DFT results

| Compound | Symmetry | Method | Remark | Structural energy difference ΔE relative to the hcp phase [meV per atom] |
|---|---|---|---|---|
| fcc Ti | - | MEAM (force field) | - | 11.14 |
| Hf | #225 | DFT-PBE | doubtful: it includes the strain energy of another functional's geometry | 70.96 |
| face-centered cubic Zr | - | EAM (force field) | - | 54.31 |